{"compound": "α-germanium", "system": "substitutional Ru (RuGe), at the measured lattice, charge -1, spin 1/2, about C3v symmetry, nucleus: Ru with 4 Ge at 2.34 to 2.37 Å, part of the defect and with the most spin", "method": "DD-PBE0 on HSE06 geometries", "remark": "transition-metal guests' couplings missed their lab check; sensitive to the k-mesh; rough, as it's sensitive to the k-mesh; the orbital term is left out, and may be large", "isotropic ¹⁰¹Ru hyperfine coupling a [MHz]": 7.58, "axial ¹⁰¹Ru hyperfine coupling b (A∥ = a + 2b) [MHz]": -18.7}